First-principles data

Q: What does DFT-r2SCAN give for Ba1 Mg1 Si1 (space group P4/nmm, No. 129)?
A: The density of states within about 0.2 eV of the Fermi energy is 0.668 states/eV per atom.

Task: estimate the DFT (LDA) result for C2 Hf1 Nb3 P2 (space group P3m1, No. 156).
Answer: density of states within about 0.2 eV of the Fermi energy 0.250 states/eV per atom